Computed values

Task: estimate the AM05 result for Cu6BiO8 [Fm-3m].
Answer: density of states within about 0.4 eV of the Fermi level 0.566 states/eV per atom

Task: estimate the mBEEF result for Hf substituting for Y in YNiIn [P31m] (1 in 9).
Answer: density of states within about 0.4 eV of the Fermi level 0.659 states/eV per atom

Q: What does r²SCAN+SOC give for La5As4Sb [Immm]?
A: The density of states within about 0.4 eV of the Fermi level is 0.107 states/eV per atom.

Task: estimate the PBEsol result for Ge6 Na1 [#63].
Answer: volume 22.1 Å³/atom